Task: estimate the DFT (r2SCAN) result for SnPt2Hf2 (space group P4/mbm, no. 127).
Answer: interband ε2 (3 eV) 17 and interband ε2 (5 eV) 9.5

Q: What does r2SCAN+rVV10 give for Rb3Ca2US6 (space group C2/m)?
A: The mean Bader charge (Rb) is 0.80 e, the mean Bader charge (Ca) is 1.52 e, the mean Bader charge (U) is 2.21 e and the mean Bader charge (S) is -1.27 e.

Q: What does DFT (r2SCAN) give for Al3Ca (space group Pmmn, no. 59)?
A: The permittivity at 633 nm (ε1) is -6.8 and the permittivity at 633 nm (ε2) is 28.

Q: What does DFT (r2SCAN) give for FePt5Ag2 (space group I4/mmm)?
A: The colour CIELAB (L*) is 85, the colour CIELAB (a*) is 0.00, the colour CIELAB (b*) is 1 and the colour CIELAB (C*) is 1.